Ge2Sb2STe4 [Cm, No. 8] by WC (remark: doubtful: it includes the strain energy of another functional's geometry) => E_form -0.1 eV atom⁻¹
Li2F [P-3m1, No. 164], cell parameters taken from Ag2F by DFT-PBE (remark: without LO-TO splitting) => ω_max(Γ) 404 cm-1
hcp zirconium, +2% uniaxial strain parallel to [11-20] by AM05 => near-Fermi-level density of states (DOS, window half-width ≈ 0.2 eV) 1.055 states/eV per atom, average Fermi velocity 3.186 10⁵ m/s
W3NbS8 [P-6m2, No. 187], (0001) plane strained biaxially by +3% by LDA (VWN) (remark: doubtful) => near-Fermi-level density of states (DOS, window half-width ≈ 0.4 eV) 0.192 states/eV per atom
trigonal selenium, (0001) plane strained biaxially by +1% by DFT (LDA) (remark: doubtful: it relaxed to a cell whose proportions differ from the given one's by over 8%) => lowest zone-center optical phonon frequency (negative if imaginary) 133.3 cm-1
ordered In0.5Al0.5P0.5Sb0.5 [R3m, No. 160] by SCAN (remark: doubtful: it includes the strain energy of another functional's geometry) => E_form -0.2 eV atom⁻¹
Mn2SeTe [P-6m2], -2.4% biaxial strain in the (0001) plane by PET-OMat-S (machine-learned potential) => total energy per atom referenced to zero strain 4.582 meV atom⁻¹, avg. in-plane stress (+ = tension) -1.219 GPa
SnGe6Pb [Pm], +1% biaxial strain in the (100) plane by DFT-PBE => total energy per atom referenced to zero strain 1.629 meV atom⁻¹, avg. in-plane stress (+ = tension) 1.021 GPa
PbGeSSe [Pmc2_1, No. 26] by DFT-PBEsol (remark: doubtful) => conduction-band effective mass 0.24 m0
SnGeSe4, sheet, -1.2% biaxial strain in its plane by DFT-PBEsol => lowest zone-center optical phonon frequency (negative if imaginary) 66.16 cm-1
InGa2N2As [P3m1, No. 156], under biaxial strain of -3% in the (11-20) plane, other dimensions fixed by PBE+SOC => calculated band gap 0.0 eV
ordered Ba0.5Sr0.5ZrO3 [Fm-3m, No. 225] by DFT-PBEsol => cell volume per atom 14 Å³/atom